HSE06 run on Mg6NiGa2 (P-62m, #189) (remark: doubtful) finished: density of states within about 0.2 eV of the Fermi level = 0.306 states/eV per atom
PBEsol run on CdAg3 (P63/mmc, #194), biaxially strained by -1.5% in the (0001) plane finished: density of states within about 0.2 eV of the Fermi level = 0.238 states/eV per atom, energy relative to the unstrained cell = 3.850 meV/atom, mean in-plane stress, positive in tension = -2.808 GPa
OFR2 run on CaMg2Ge2 (I4/mmm), on the lattice of BaMg2Ge2 finished: density of states within about 0.2 eV of the Fermi level = 0.287 states/eV per atom
vdW-DF2 run on TiSe2 (titanium(IV) selenide) (R-3m, #166) finished: density of states within about 0.2 eV of the Fermi level = 0.304 states/eV per atom